Crystal & Symmetry & System & Functional & Remark & Initial-state ΔBE(Zr 3d) vs. defect-free crystal (single atom at r = 3.0 Å from defect center) [eV] & Initial-state ΔBE(Zr 3d) vs. defect-free crystal (single atom at r = 4.5 Å from defect center) [eV] \\
\hline
HfZrO₄ & Pc, no. 7 & substitutional Al impurity at the Zr site neighboring a substitutional Ga impurity at the Hf site, polar orthorhombic phase, alternating Hf/Zr (001) layers, charge state -2 & r²SCAN & such values missed their lab check, which had only other elements & -0.24 & -0.49 \\